crystal; symmetry; system; functional; electron affinity [eV]
Mg2ZnCl6; C2/m; sheet, 1 layer; HSE06@PBE; 2.55